Computed values

r2SCAN on HSE06 geometries run on monoclinic HfO2 (P21/c), Mg on Hf's site next to Zr on Hf's site, charge -1, spin 1/2, about C1 symmetry, nucleus: O with 2 Hf at 2.16 to 2.23 Å and 1 Mg at 2.17 Å, with the most spin (remark: this charge is never the stable one) finished: nuclear quadrupole coupling constant of ¹⁷O = -13.3 MHz, spin density integrated over the atom's Voronoi cell = 0.773 electrons
r2SCAN on HSE06 geometries run on HfZrO4 (Pc, No. 7), Y-Ta pair (YZr–TaHf), polar orthorhombic phase, Hf and Zr in alternate (001) planes, charge -1, spin 1/2, about C1 symmetry, nucleus: O with 1 Ta at 2.04 Å, 1 Zr at 2.14 Å and 1 Hf at 2.16 Å, 2.04 Å from the atom with the most spin finished: nuclear quadrupole coupling constant of ¹⁷O = 2.38 MHz, spin density integrated over the atom's Voronoi cell = 0.038 electrons
r2SCAN on HSE06 geometries run on beta-Ga2O3 (C2/m), Mg on Ga's site next to interstitial Ga, charge +1, spin 1/2, on the Ga site with 6 O at a mean 2.00 Å, about C1 symmetry, nucleus: O with 2 Ga at 1.82 Å and 1 Mg at 2.05 Å, 2.92 Å from the atom with the most spin (remark: this charge is never the stable one) finished: nuclear quadrupole coupling constant of ¹⁷O = 4.63 MHz, spin density integrated over the atom's Voronoi cell = 0.091 electrons
r2SCAN on HSE06 geometries run on alpha-quartz SiO2 (P3221, No. 154), Zr-Ge pair (ZrSi–GeSi), charge -1, spin 1/2, about C1 symmetry, nucleus: O with 1 Si at 1.59 Å and 1 Ge at 1.81 Å, 1.81 Å from the atom with the most spin (remark: a lower, rearranged state exists) finished: nuclear quadrupole coupling constant of ¹⁷O = -5.12 MHz, spin density integrated over the atom's Voronoi cell = 0.045 electrons